DFT results

Within M06-SX, orthorhombic Y2ScGaN4 (Pmmm, no. 47) is found to have a calculated VBM–CBM gap of 1.83 eV.